Simulation summary

1. Na2CrF4 (P21/c), (010) surface, 14.0 Å film: SCAN+rVV10 VBM depth below vacuum 2.85 eV
2. RuNi2Al3 (P-3m1): DFT-r2SCAN lattice parameter a 4.106 Å, length of lattice vector c 5.052 Å